First-principles data

GaSb (gallium antimonide), Cd_Ga center, under the most favourable growth conditions for the dopant, Δμ_Cd = -0.16 eV and Δμ_Ga = -0.42 eV relative to the elemental phases
functional: r2SCAN+rVV10 with HSE06 band edges
remark: an unsure finite-size correction; not checked against measurements
formation energy with Fermi level at valence band top (charge -1): 0.71 eV
formation energy with Fermi level in mid gap: 0.27 eV

Al7 N8 Sc1 (space group No. 8), Mn_i center, atomically ordered alloy, growth limit most favourable to defect formation, manganese chemical potential of 0 eV measured from the element
functional: r2SCAN with HSE06 band edges
remark: a lower state may be missing; the host itself is unstable; the chemical potentials are unsure; not checked against measurements
formation energy with Fermi level at valence band top (charge +2): -0.91 eV
formation energy with Fermi level at valence band top (charge +1): 2.12 eV
formation energy with Fermi level at valence band top (charge -1): 10.63 eV
formation energy with Fermi level at valence band top (charge -3): 22.16 eV
formation energy with Fermi level in mid gap: 4.44 eV

InAl3As4 (space group P-43m), W on Al's site, an ordered alloy, in the growth that favours it most, with chemical potentials relative to the elements of 0 eV for W and -1.09 eV for Al
functional: r2SCAN with HSE06 band edges
remark: not checked against measurements
formation energy with Fermi level at valence band top (charge +2): 1.58 eV
formation energy with Fermi level at valence band top (charge +1): 1.70 eV
formation energy with Fermi level at valence band top (charge 0): 2.99 eV
formation energy with Fermi level at valence band top (charge -1): 4.97 eV
formation energy with Fermi level at valence band top (charge -2): 7.50 eV
formation energy with Fermi level in mid gap: 2.78 eV

luzonite Ga3AlAs4 (space group No. 215), Pb_Ga center, atomically ordered alloy, growth limit most favourable to defect formation, lead and gallium chemical potentials of -0.18 and -0.9 eV, respectively, measured from the elements
functional: r2SCAN with HSE06 band edges
remark: not checked against measurements
formation energy with Fermi level at valence band top (charge +1): 0.15 eV
formation energy with Fermi level at valence band top (charge 0): 1.38 eV
formation energy with Fermi level at valence band top (charge -1): 3.03 eV
formation energy with Fermi level in mid gap: 0.99 eV

Al1 Ga3 P4 (space group No. 215), Ce_Al center, atomically ordered alloy, growth limit most favourable to defect formation, cerium and aluminum chemical potentials of -3.47 and -1.4 eV, respectively, measured from the elements
functional: r2SCAN with HSE06 band edges
remark: not checked against measurements
formation energy with Fermi level at valence band top (charge +1): 2.61 eV
formation energy with Fermi level at valence band top (charge 0): 3.17 eV
formation energy with Fermi level in mid gap: 3.17 eV

CaF2 (space group Fm-3m), K on Ca's site, in the growth that favours it most, with chemical potentials relative to the elements of -4.77 eV for K and -10.54 eV for Ca
functional: r2SCAN with HSE06 band edges + a polaron self-interaction correction
remark: not checked against measurements
formation energy with Fermi level at valence band top (charge 0): 0.83 eV

2H-molybdenum diselenide (space group No. 194), Ag_Mo center, under the most favourable growth conditions for the dopant, Δμ_Ag = -0.16 eV and Δμ_Mo = -2.17 eV relative to the elemental phases
functional: r2SCAN+rVV10 with HSE06 band edges
remark: not checked against measurements
formation energy with Fermi level at valence band top (charge 0): 3.58 eV
formation energy with Fermi level at valence band top (charge -1): 4.27 eV
formation energy with Fermi level at valence band top (charge -2): 5.37 eV
formation energy with Fermi level at valence band top (charge -3): 6.85 eV
formation energy with Fermi level in mid gap: 3.58 eV

PbZrO3 (space group Pbam), Si on Pb's site, on the 4g site with 4 O neighbours at a mean 2.50 Å, in the growth that favours it most, with chemical potentials relative to the elements of -4.39 eV for Si and 0 eV for Pb
functional: r2SCAN with HSE06 band edges
remark: a lower state may be missing; not checked against measurements
formation energy with Fermi level at valence band top (charge +2): -1.63 eV
formation energy with Fermi level at valence band top (charge +1): 1.73 eV
formation energy with Fermi level at valence band top (charge 0): 4.31 eV
formation energy with Fermi level at valence band top (charge -1): 8.32 eV
formation energy with Fermi level at valence band top (charge -2): 11.80 eV
formation energy with Fermi level in mid gap: 2.23 eV

rhombohedral LAO (space group No. 167), Nb_Al center, under the most favourable growth conditions for the dopant, Δμ_Nb = 0 eV and Δμ_Al = -1.91 eV relative to the elemental phases
functional: r2SCAN with HSE06 band edges
remark: not checked against measurements
formation energy with Fermi level at valence band top (charge +2): -6.28 eV
formation energy with Fermi level at valence band top (charge +1): -2.26 eV
formation energy with Fermi level at valence band top (charge 0): 2.25 eV
formation energy with Fermi level at valence band top (charge -1): 7.19 eV
formation energy with Fermi level in mid gap: -0.96 eV

Dy2O3 (space group Ia-3), Pd on Dy's site, on the 8a site with 6 O neighbours at a mean 2.28 Å, with the pure elements as reservoirs
functional: DFT-HSE06
remark: a hybrid suits this metal reservoir poorly; the guest's 4f shell is frozen; not checked against measurements
formation energy with Fermi level at valence band top (charge -2): 15.48 eV
formation energy with Fermi level at valence band top (charge -3): 19.79 eV

Bi1 Sb1 Te3 (space group No. 10), Ca_Bi center, atomically ordered alloy, growth limit most favourable to defect formation, calcium and bismuth chemical potentials of -3.83 and -0.67 eV, respectively, measured from the elements
functional: r2SCAN+rVV10 with HSE06 band edges + a hydrogenic model with r2SCAN's band mass
remark: an unsure finite-size correction; not checked against measurements
formation energy with Fermi level at valence band top (charge 0): 0.50 eV

MgZnO2 (space group Pmc21), Be on Mg's site, an ordered alloy, in the growth that favours it most, with chemical potentials relative to the elements of -4.85 eV for Be and -4.85 eV for Mg
functional: r2SCAN with HSE06 band edges
remark: the host itself is unstable; the chemical potentials are unsure; not checked against measurements
formation energy with Fermi level at valence band top (charge +2): 0.64 eV
formation energy with Fermi level at valence band top (charge 0): 0.42 eV
formation energy with Fermi level in mid gap: 0.42 eV

Mg1 Se4 Zn3 (space group No. 215), W_Zn center, atomically ordered alloy, growth limit most favourable to defect formation, tungsten and zinc chemical potentials of 0 and -0.79 eV, respectively, measured from the elements
functional: r2SCAN with HSE06 band edges
remark: not checked against measurements
formation energy with Fermi level at valence band top (charge +2): 0.64 eV
formation energy with Fermi level at valence band top (charge +1): 2.01 eV
formation energy with Fermi level at valence band top (charge -1): 6.74 eV
formation energy with Fermi level at valence band top (charge -2): 9.76 eV
formation energy with Fermi level in mid gap: 3.27 eV

cristobalite-like germanium diselenide (space group No. 122), Ru_Ge center, using elemental reference phases for the atomic chemical potentials
functional: DFT-HSE06
remark: a lower state may be missing; a hybrid suits this metal reservoir poorly; not checked against measurements
formation energy with Fermi level at valence band top (charge -1): 2.73 eV

tetragonal BTO (space group No. 99), Ca_Ti center, under the most favourable growth conditions for the dopant, Δμ_Ca = -5.31 eV and Δμ_Ti = -8.88 eV relative to the elemental phases
functional: r2SCAN with HSE06 band edges + a polaron self-interaction correction
remark: the perfect host is probably unstable at 0 K; not checked against measurements
formation energy with Fermi level at valence band top (charge -1): 2.92 eV

rutile magnesium fluoride, P_Mg center, under the most favourable growth conditions for the dopant, Δμ_P = 0 eV and Δμ_Mg = -4.81 eV relative to the elemental phases
functional: r2SCAN with HSE06 band edges
remark: an unsure finite-size correction; not checked against measurements
formation energy with Fermi level at valence band top (charge -4): 37.69 eV
formation energy with Fermi level at valence band top (charge -5): 47.49 eV

MgAl2O4 spinel (space group Fd-3m), Zn on Mg's site, in the growth that favours it most, with chemical potentials relative to the elements of 0 eV for Zn and -2.5 eV for Mg
functional: r2SCAN with HSE06 band edges
remark: the defect may not keep this charge in a larger cell; not checked against measurements
formation energy with Fermi level at valence band top (charge -1): 7.94 eV

Zn2SnO4 (zinc orthostannate) (space group No. 91), H_i center, under the most favourable growth conditions for the dopant, Δμ_H = -0.71 eV relative to the elemental phase
functional: r2SCAN with HSE06 band edges + a hydrogenic model with r2SCAN's band mass
remark: a lower state may be missing; not checked against measurements
formation energy with Fermi level at valence band top (charge 0): 1.50 eV

B-Nb2O5 (space group C2/c), Sc on Nb's site, in the growth that favours it most, with chemical potentials relative to the elements of -8.41 eV for Sc and -7.36 eV for Nb
functional: r2SCAN with HSE06 band edges
remark: not checked against measurements
formation energy with Fermi level at valence band top (charge 0): 3.48 eV

C-type lanthana, F_i center, under the most favourable growth conditions for the dopant, Δμ_F = -3.83 eV relative to the elemental phase
functional: r2SCAN with HSE06 band edges
remark: a lower state may be missing; the guest may have taken a host atom's site; not checked against measurements
formation energy with Fermi level at valence band top (charge +1): 0.03 eV

GaAlSb2 (space group P-4m2), interstitial Na, an ordered alloy, in the growth that favours it most, with chemical potentials relative to the elements of -0.78 eV for Na
functional: r2SCAN+rVV10 with HSE06 band edges
remark: a lower state may be missing; not checked against measurements
formation energy with Fermi level at valence band top (charge +1): 0.23 eV
formation energy with Fermi level in mid gap: 0.77 eV

corundum (aluminum oxide), Ti_i center, under the most favourable growth conditions for the dopant, Δμ_Ti = -0.5 eV relative to the elemental phase
functional: r2SCAN with HSE06 band edges
remark: a lower state may be missing; not checked against measurements
formation energy with Fermi level at valence band top (charge -1): 18.42 eV
formation energy with Fermi level at valence band top (charge -2): 25.92 eV
formation energy with Fermi level at valence band top (charge -3): 34.36 eV

Zn4SeS3 (space group P-43m), K on Zn's site, an ordered alloy, in the growth that favours it most, with chemical potentials relative to the elements of -2.18 eV for K and -1.56 eV for Zn
functional: r2SCAN with HSE06 band edges + a polaron self-interaction correction
remark: not converged with the cell's size; not checked against measurements
formation energy with Fermi level at valence band top (charge 0): 2.74 eV

orthorhombic tantalum(V) nitride, Se_N center, 8f position, 3-fold Ta coordination at mean distance 2.01 Å, chemical potentials vs the elements: Se -0.68 eV, N -1.02 eV
functional: r2SCAN with HSE06 band edges
remark: an unsure finite-size correction; not checked against measurements
formation energy with Fermi level at valence band top (charge +5): -2.77 eV